crystal, symmetry, case, functional, remark, formation energy [eV]
trigonal Mo₄S₂Se₅Te, P3m1, "neutral Mo on the Se site (site 3 of 5), 36 atoms per supercell, pure elements as reference", MACE-MPA-0 (machine-learned potential), doubtful: it includes the strain energy of another functional's geometry, 3.89
rhombohedral Ti₂TaNbC₄, R-3m, "neutral Ta vacancy, 32 atoms per supercell, pure elements as reference", DFT-PBEsol, -, 6.90
rhombohedral In₄NAs₂Sb, R3m, "neutral In vacancy (next to 3 As and 1 Sb), 32 atoms per supercell, pure elements as reference", MACE-MPA-0 (machine-learned potential), -, 1.67
H2HgNCl, Pmma, "neutral H interstitial, 40-atom cell, from the pure elements", rVV10, -, 0.48
orthorhombic LuScHfO₅, Cmc2₁, "neutral Hf on the Sc site, 32 atoms per supercell, pure elements as reference", DFT-r2SCAN, doubtful, 2.54
hexagonal AuCu₆Ga, P-6m2, "neutral Cu vacancy (site 1 of 2), 24 atoms per supercell, pure elements as reference", r2SCAN-L, doubtful: it includes the strain energy of another functional's geometry, 0.66
NpOSe, P4/nmm, "neutral Np vacancy, 24-atom cell, from the pure elements", MACE-MPA-0 (machine-learned potential), -, 5.46
tetragonal Ca₅Mg, P4/mmm, "neutral O in an interstitial position, supercell of 24 atoms, under calcium-rich conditions", SevenNet-0 (machine-learned potential), -, -5.44